Formula, Space group, System, Functional, Result
SrCa₂Tl₂As₄, #12, -, HSE06, calculated energy gap 0.46 eV
LuInSe2, R3m, +0.5% biaxial strain in the (0001) plane, HSE06, calculated direct band gap 2.125 eV; strain energy per atom 0.346 meV atom⁻¹; mean in-plane stress (negative in compression) 0.393 GPa